| formula | system | method | remark | work function after adsorption [eV] |
|---|---|---|---|---|
| bare TiN(100) surface | intact adsorbed HfI4, coverage = 0.86/nm2 | r2SCAN on r2SCAN+rVV10 geometries | - | 3.85 |
| bare (0001)-oriented ruthenium surface | intact adsorbed EtOH, coverage = 0.99/nm2 | r2SCAN on r2SCAN+rVV10 geometries | - | 4.14 |
| bare Mo(110) | reacted Mo(NtBu)2(NMe2)2 (split into C10H24MoN3 (on Mo) and C2H6N (on Mo)), coverage 0.65 per nm² | r2SCAN on r2SCAN+rVV10 geometries | other products may be lower | 3.06 |
| bare (111)-oriented rhodium surface | reacted SiMe3Cl (split into C2H6Si (on Rh), CH3 (on Rh) and Cl (on Rh)), coverage = 1.01/nm2 | r2SCAN on r2SCAN+rVV10 geometries | other products may be lower | 4.41 |